Computed values

compound  case  theory  remark  result
an isolated pair of neutral Si and Pd atoms  lowest electronic state found, relative to the separate atoms  scalar-relativistic ωB97M-V  not checked against measurements  two-body interaction energy at 0.2 Å separation 11494.7 eV; two-body interaction energy at 0.25 Å separation 7050.4 eV; two-body interaction energy at 0.3 Å separation 4648.5 eV; two-body interaction energy at 0.35 Å separation 3240.9 eV; two-body interaction energy at 0.4 Å separation 2297.2 eV; two-body interaction energy at 0.45 Å separation 1643.3 eV
pair of neutral Cl and Cu atoms in vacuum  lowest electronic state found, relative to the separate atoms  scalar-relativistic ωB97M-V  not checked against measurements  two-body interaction energy at 0.2 Å separation 9318.8 eV; two-body interaction energy at 0.25 Å separation 5811.5 eV; two-body interaction energy at 0.3 Å separation 3759.6 eV; two-body interaction energy at 0.35 Å separation 2518.2 eV; two-body interaction energy at 0.4 Å separation 1755.8 eV; two-body interaction energy at 0.45 Å separation 1272.6 eV
pair of neutral As and Y atoms in vacuum  lowest electronic state found, relative to the separate atoms  scalar-relativistic PBE0  not checked against measurements  two-body interaction energy at 0.7 Å separation 625.3 eV; two-body interaction energy at 0.8 Å separation 379.0 eV; two-body interaction energy at 0.9 Å separation 242.2 eV; two-body interaction energy at 1 Å separation 159.2 eV; two-body interaction energy at 1.1 Å separation 105.6 eV; two-body interaction energy at 1.2 Å separation 70.02 eV
an isolated pair of neutral Na and Fe atoms  lowest electronic state found, relative to the separate atoms  scalar-relativistic ωB97M-V  not checked against measurements  two-body interaction energy at 1.6 Å separation 4.159 eV; two-body interaction energy at 1.8 Å separation 1.820 eV; two-body interaction energy at 2 Å separation 0.650 eV; two-body interaction energy at 2.2 Å separation -0.002 eV; two-body interaction energy at 2.4 Å separation -0.341 eV
pair of neutral Ti and Ga atoms in vacuum  lowest electronic state found, relative to the separate atoms  scalar-relativistic ωB97M-V  not checked against measurements  two-body interaction energy at 1.2 Å separation 40.43 eV; two-body interaction energy at 1.3 Å separation 26.47 eV; two-body interaction energy at 1.4 Å separation 17.56 eV; two-body interaction energy at 1.5 Å separation 11.68 eV; two-body interaction energy at 1.6 Å separation 7.672 eV; two-body interaction energy at 1.8 Å separation 3.228 eV
pair of neutral Ga and Tl atoms in vacuum  lowest electronic state found, relative to the separate atoms  scalar-relativistic ωB97M-V  not checked against measurements; lacks spin-orbit coupling, which matters here  two-body interaction energy at 1.8 Å separation 5.516 eV; two-body interaction energy at 2 Å separation 1.658 eV; two-body interaction energy at 2.2 Å separation -0.016 eV; two-body interaction energy at 2.4 Å separation -0.680 eV
pair of neutral Na and Cr atoms in vacuum  lowest electronic state found, relative to the separate atoms  scalar-relativistic Hartree-Fock  not checked against measurements  two-body interaction energy at 0.45 Å separation 773.1 eV; two-body interaction energy at 0.5 Å separation 559.3 eV; two-body interaction energy at 0.6 Å separation 316.4 eV; two-body interaction energy at 0.7 Å separation 197.8 eV; two-body interaction energy at 0.8 Å separation 133.7 eV; two-body interaction energy at 0.9 Å separation 91.39 eV
an isolated pair of neutral Ca and Ni atoms  lowest electronic state found, relative to the separate atoms  scalar-relativistic ωB97M-V  not checked against measurements  two-body interaction energy at 1.1 Å separation 38.21 eV; two-body interaction energy at 1.2 Å separation 22.83 eV; two-body interaction energy at 1.3 Å separation 13.29 eV; two-body interaction energy at 1.4 Å separation 7.534 eV; two-body interaction energy at 1.5 Å separation 4.136 eV; two-body interaction energy at 1.6 Å separation 2.162 eV
neutral W atom interacting with a second neutral W atom in vacuum  lowest electronic state found, relative to the separate atoms  scalar-relativistic PBE0  not checked against measurements  two-body interaction energy at 1 Å separation 263.1 eV
pair of neutral Ca and Hf atoms in vacuum  lowest electronic state found, relative to the separate atoms  scalar-relativistic Hartree-Fock  not checked against measurements; lacks spin-orbit coupling, which matters here  two-body interaction energy at 1 Å separation 150.3 eV; two-body interaction energy at 1.1 Å separation 99.21 eV; two-body interaction energy at 1.2 Å separation 67.31 eV; two-body interaction energy at 1.3 Å separation 46.60 eV; two-body interaction energy at 1.4 Å separation 32.70 eV; two-body interaction energy at 1.5 Å separation 23.18 eV
pair of neutral Li and Hg atoms in vacuum  lowest electronic state found, relative to the separate atoms  scalar-relativistic LDA  not checked against measurements  two-body interaction energy at 1.5 Å separation 5.526 eV; two-body interaction energy at 1.6 Å separation 3.829 eV; two-body interaction energy at 1.8 Å separation 1.768 eV; two-body interaction energy at 2 Å separation 0.629 eV; two-body interaction energy at 2.2 Å separation 0.057 eV; two-body interaction energy at 2.4 Å separation -0.209 eV
pair of neutral O and Nb atoms in vacuum  lowest electronic state found, relative to the separate atoms  scalar-relativistic LDA  not checked against measurements  two-body interaction energy at 1 Å separation 31.83 eV; two-body interaction energy at 1.1 Å separation 14.21 eV; two-body interaction energy at 1.2 Å separation 3.649 eV; two-body interaction energy at 1.3 Å separation -2.757 eV; two-body interaction energy at 1.4 Å separation -6.520 eV
pair of neutral Cl and As atoms in vacuum  lowest electronic state found, relative to the separate atoms  scalar-relativistic r²SCAN  not checked against measurements  two-body interaction energy at 0.2 Å separation 10481.5 eV; two-body interaction energy at 0.25 Å separation 6444.1 eV; two-body interaction energy at 0.3 Å separation 4166.0 eV; two-body interaction energy at 0.35 Å separation 2835.2 eV; two-body interaction energy at 0.4 Å separation 2021.4 eV; two-body interaction energy at 0.45 Å separation 1491.5 eV
pair of neutral Ni and Bi atoms in vacuum  lowest electronic state found, relative to the separate atoms  scalar-relativistic Hartree-Fock  not checked against measurements; lacks spin-orbit coupling, which matters here  two-body interaction energy at 1.6 Å separation 16.81 eV; two-body interaction energy at 1.8 Å separation 7.806 eV; two-body interaction energy at 2 Å separation 3.882 eV; two-body interaction energy at 2.2 Å separation 2.044 eV
an isolated pair of neutral Zr and Ag atoms  lowest electronic state found, relative to the separate atoms  scalar-relativistic ωB97M-V  not checked against measurements  two-body interaction energy at 0.3 Å separation 11074.5 eV; two-body interaction energy at 0.35 Å separation 7591.2 eV; two-body interaction energy at 0.4 Å separation 5297.7 eV; two-body interaction energy at 0.45 Å separation 3737.3 eV; two-body interaction energy at 0.5 Å separation 2724.3 eV; two-body interaction energy at 0.6 Å separation 1558.3 eV
pair of neutral C and Sb atoms in vacuum  lowest electronic state found, relative to the separate atoms  scalar-relativistic CCSD(T)  not checked against measurements  two-body interaction energy at 1.8 Å separation -3.089 eV
pair of neutral Na and Ti atoms in vacuum  lowest electronic state found, relative to the separate atoms  scalar-relativistic MP2  not checked against measurements  two-body interaction energy at 0.9 Å separation 86.67 eV; two-body interaction energy at 1 Å separation 59.63 eV; two-body interaction energy at 1.1 Å separation 40.01 eV; two-body interaction energy at 1.2 Å separation 26.68 eV; two-body interaction energy at 1.3 Å separation 17.73 eV; two-body interaction energy at 1.4 Å separation 11.88 eV
pair of neutral Fe and Hf atoms in vacuum  lowest electronic state found, relative to the separate atoms  scalar-relativistic LDA  not checked against measurements; lacks spin-orbit coupling, which matters here  two-body interaction energy at 1.6 Å separation -3.365 eV; two-body interaction energy at 1.8 Å separation -5.472 eV
pair of neutral Cd and Pt atoms in vacuum  lowest electronic state found, relative to the separate atoms  scalar-relativistic ωB97M-V  not checked against measurements; lacks spin-orbit coupling, which matters here  two-body interaction energy at 1.1 Å separation 189.7 eV; two-body interaction energy at 1.2 Å separation 123.2 eV; two-body interaction energy at 1.3 Å separation 80.10 eV; two-body interaction energy at 1.4 Å separation 52.05 eV; two-body interaction energy at 1.5 Å separation 33.57 eV; two-body interaction energy at 1.6 Å separation 21.24 eV
an isolated pair of neutral N and Os atoms  lowest electronic state found, relative to the separate atoms  scalar-relativistic CCSD(T)  not checked against measurements  two-body interaction energy at 0.6 Å separation 435.9 eV; two-body interaction energy at 0.7 Å separation 241.0 eV
pair of neutral S and Tc atoms in vacuum  lowest electronic state found, relative to the separate atoms  scalar-relativistic ωB97M-V  not checked against measurements  two-body interaction energy at 2 Å separation -3.890 eV
an isolated pair of neutral Pd and Hf atoms  lowest electronic state found, relative to the separate atoms  scalar-relativistic CCSD(T)  not checked against measurements; lacks spin-orbit coupling, which matters here; less sure, as one determinant describes the pair poorly  two-body interaction energy at 1.2 Å separation 83.23 eV
an isolated pair of neutral Nb and W atoms  lowest electronic state found, relative to the separate atoms  scalar-relativistic Hartree-Fock  not checked against measurements; lacks spin-orbit coupling, which matters here  two-body interaction energy at 1.8 Å separation 4.776 eV; two-body interaction energy at 2 Å separation 2.203 eV
pair of neutral O and Ru atoms in vacuum  lowest electronic state found, relative to the separate atoms  scalar-relativistic r²SCAN  not checked against measurements  two-body interaction energy at 1 Å separation 32.80 eV; two-body interaction energy at 1.1 Å separation 16.37 eV; two-body interaction energy at 1.2 Å separation 6.757 eV; two-body interaction energy at 1.3 Å separation 1.222 eV; two-body interaction energy at 1.4 Å separation -2.101 eV; two-body interaction energy at 1.5 Å separation -4.093 eV